Computed values

| crystal | space group | system | theory | mean electron mass [electron masses] |
|---|---|---|---|---|
| Sr2Ca2Sb2S | I4/mmm | shear strain of +6.75% between the [001] and [110] directions | DFT-HSE06 | 0.28 |